Compound, Space group, System, Theory, Remark, Result
SnCSi2O8, "C2, No. 5", biaxially strained by -0.75% in the (001) plane, SCAN, doubtful: it includes the strain energy of another functional's geometry, E_strained − E_unstrained -1.364 meV per atom
Mg2CdCaSe4, "Cm, No. 8", biaxially strained by +1% in the (001) plane, DFT-PBEsol, -, E_strained − E_unstrained 0.773 meV per atom; mean in-plane stress σ∥ (positive = tensile) 0.468 GPa
rhombohedral perovskite BiAlO3, -, biaxially strained by -3% in the (0001) plane, CHGNet 0.3.0+D3(BJ) (machine-learned potential), -, E_strained − E_unstrained 16.45 meV per atom; mean in-plane stress σ∥ (positive = tensile) -9.215 GPa
anatase titanium(IV) oxide, -, uniaxial [110] strain of +0.5%, DFT-PBE, -, E_strained − E_unstrained 0.136 meV per atom; longitudinal stress in uniaxial tension (+) or compression (−) 0.805 GPa